Simulation summary

ordered Hf<sub>0.5</sub>Zr<sub>0.5</sub>O<sub>2</sub> (No. 7), Ta<sub>Hf</sub>–Sr<sub>Hf</sub>, polar orthorhombic phase, Hf and Zr in alternate (001) planes, charge 0, spin 1/2, about C1 symmetry, nucleus: Sr with 8 O at 2.32 to 3.05 Å, part of the defect, 2.33 Å from the atom with the most spin by DD-PBE0 on HSE06 geometries (remark: this charge is never the stable one; the isotropic part lacks core polarization) → ⁸⁷Sr Fermi contact constant a -18.7 MHz, axial part (A∥ − A<sub>iso</sub>)/2 of the ⁸⁷Sr hyperfine interaction -6.84 MHz
HfO2 (Pca21), Sr on Hf's site next to Sr on Hf's site, charge 0, spin 1, about C1 symmetry, nucleus: Sr with 8 O at 2.31 to 3.09 Å, part of the defect, 3.35 Å from the atom with the most spin by DD-PBE0 on HSE06 geometries (remark: the electron may be partly the host's own; the isotropic part lacks core polarization) → ⁸⁷Sr Fermi contact constant a 0.04 MHz, axial part (A∥ − A<sub>iso</sub>)/2 of the ⁸⁷Sr hyperfine interaction -0.03 MHz